{"formula": "a-Al2O3 functionalized with OH at 7.2 groups/nm²", "case": "Si atom (bonded to N and 3 C) of intact adsorbed trimethyl(pyrrolidino)silane, coverage = 0.90/nm2", "xc": "r²SCAN ΔSCF on r²SCAN+rVV10 geometries", "remark": "not checked against measurements; one small patch, and a learned potential made the glass; the surface is metastable, as it has a lower form; a bond of the surface opens", "core-level Si 2p3/2 binding-energy shift (relative to Si bonded to N and 3 C in gaseous SiMe3(NC4H8)) [eV]": 0.73, "initial-state part of the Si 2p3/2 shift (relative to Si bonded to N and 3 C in gaseous SiMe3(NC4H8)) [eV]": 1.56, "final-state (screening) part of the Si 2p3/2 shift (relative to Si bonded to N and 3 C in gaseous SiMe3(NC4H8)) [eV]": -0.83}
{"formula": "hydroxylated α-cristobalite SiO2(101) (single silanols, 4.9 OH/nm²)", "case": "Si atom (in a molecule with no bond to the surface; bonded to 3 O and C) of intact adsorbed SiPh(OMe)3, coverage = 0.61/nm2", "xc": "r²SCAN ΔSCF on r²SCAN+rVV10 geometries", "remark": "not checked against measurements", "core-level Si 2p3/2 binding-energy shift (relative to Si bonded to 3 O and C in gaseous SiPh(OMe)3) [eV]": 0.92, "initial-state part of the Si 2p3/2 shift (relative to Si bonded to 3 O and C in gaseous SiPh(OMe)3) [eV]": 1.56, "final-state (screening) part of the Si 2p3/2 shift (relative to Si bonded to 3 O and C in gaseous SiPh(OMe)3) [eV]": -0.64}
{"formula": "Co(0001) (clean surface)", "case": "Si atom (in Cl2Si; bonded to 2 Cl, and to 2 Co of the surface) of reacted SiCl4 (split into Cl2Si (on Co) and 2 × Cl (on Co)), coverage = 1.19/nm2", "xc": "r²SCAN ΔSCF on r²SCAN+rVV10 geometries", "remark": "not checked against measurements; other products may be lower", "core-level Si 2p3/2 binding-energy shift (relative to Si bonded to 4 Cl in gaseous SiCl4, after adding the adsorbate-free surface's work function) [eV]": -4.75, "initial-state part of the Si 2p3/2 shift (relative to Si bonded to 4 Cl in gaseous SiCl4, after adding the adsorbate-free surface's work function) [eV]": -1.42, "final-state (screening) part of the Si 2p3/2 shift (relative to Si bonded to 4 Cl in gaseous SiCl4, after adding the adsorbate-free surface's work function) [eV]": -3.33}
{"formula": "NiAl(110) (clean surface)", "case": "Si atom (in H7NSi3; bonded to 3 H and N) of reacted trisilylamine (split into H7NSi3 (on Al and Ni) and 2 × H (on Ni)), coverage = 1.08/nm2", "xc": "RPBE ΔSCF on r²SCAN+rVV10 geometries", "remark": "not checked against measurements; other products may be lower", "core-level Si 2p3/2 binding-energy shift (relative to Si bonded to 3 H and N in gaseous SiH3(NSi2H6), after adding the adsorbate-free surface's work function) [eV]": -1.46}
{"formula": "pristine (-111) facet of m-HfO2", "case": "Si atom (in F3Si; bonded to 3 F, and to O of the surface) of reacted SiF4 (split into F3Si (on Hf and O) and F (on Hf)), coverage = 0.76/nm2", "xc": "HSE06 ΔSCF on r²SCAN+rVV10 geometries", "remark": "not checked against measurements; other products may be lower", "core-level Si 2p3/2 binding-energy shift (relative to Si bonded to 4 F in gaseous SiF4) [eV]": -2.17}
{"formula": "Ir(111) (clean surface)", "case": "Si atom (in CH3Cl2Si; bonded to C and 2 Cl, and to Ir of the surface) of reacted SiMeCl3 (split into CH3Cl2Si (on Ir) and Cl (on Ir)), coverage = 0.98/nm2", "xc": "PBEsol ΔSCF on r²SCAN+rVV10 geometries", "remark": "not checked against measurements; other products may be lower", "core-level Si 2p3/2 binding-energy shift (relative to Si bonded to C and 3 Cl in gaseous SiMeCl3, after adding the adsorbate-free surface's work function) [eV]": -2.67}
{"formula": "2×1-reconstructed Si(100) slab with both atoms of every dimer singly H-terminated", "case": "Si atom (in C3H7Cl2Si; bonded to C and 2 Cl, and to Si of the surface) of the adsorbed product of the step Si-H* + Si(nPr)Cl3 → Si-Si(nPr)Cl2* + HCl, coverage = 0.85/nm2", "xc": "r²SCAN ΔSCF on r²SCAN+rVV10 geometries", "remark": "not checked against measurements; the product may have lower forms", "core-level Si 2p3/2 binding-energy shift (relative to Si bonded to C and 3 Cl in gaseous Si(nPr)Cl3) [eV]": -2.73, "initial-state part of the Si 2p3/2 shift (relative to Si bonded to C and 3 Cl in gaseous Si(nPr)Cl3) [eV]": -0.82, "final-state (screening) part of the Si 2p3/2 shift (relative to Si bonded to C and 3 Cl in gaseous Si(nPr)Cl3) [eV]": -1.91}
{"formula": "Ru(0001) (clean surface)", "case": "Si atom (bonded to 3 Ru of the surface) of the adsorbed product of the step SiH2* → SiH* + H* (earlier: SiH4 dissociates at its bond to H, then the fragment gives H to the face), coverage = 0.99/nm2", "xc": "RPBE ΔSCF on r²SCAN+rVV10 geometries", "remark": "not checked against measurements; one H had left the Si atom beforehand, which the equation doesn't show; the product may have lower forms", "core-level Si 2p3/2 binding-energy shift (relative to Si bonded to 4 H in gaseous SiH4, after adding the adsorbate-free surface's work function) [eV]": -3.72}